| Crystal | Space group | Theory | Result |
|---|---|---|---|
| Sr2YbPaO6 | R-3m | r2SCAN | electron DOS mass mde 14 mₑ; electron effective density of states (Nc) at 300 K 1.3e+21 cm^-3; spacing of the two lowest conduction bands in the spin channel of the CBM 1.99 eV; energy of the opposite-spin conduction band minimum above the CBM 2.03 eV; hole effective mass mh* 3.6 mₑ; valence band DOS mass 6.0 mₑ |
| SrS2 | I4/mcm | r2SCAN | electron DOS mass mde 2.1 mₑ; electron effective density of states (Nc) at 300 K 7.5e+19 cm^-3; energy separation to the next conduction band 0.53 eV; hole effective mass mh* 0.56 mₑ; valence band DOS mass 0.71 mₑ; effective density of states in the valence band at 300 K 1.5e+19 cm^-3 |